{"compound": "magnesium tin nitride(1 1 0) surface", "space_group": "I4̄2d", "system": "slab thickness = 6.8 Å", "method": "DFT-HSE06", "EA [eV]": 3.93}
{"compound": "Al₂CoRu₂", "space_group": "I4/mmm", "method": "HISS", "calculated VBM–CBM gap [eV]": 0.00}
{"compound": "W₃HfC₄", "space_group": "C2/m", "method": "DFT-HSE06", "DOS near EF (about ±0.2 eV) [states/eV per atom]": 0.263}
{"compound": "InAu₃Mg₄", "space_group": "R3̄m", "method": "DFT-r2SCAN", "heat of formation [eV/atom]": -0.48}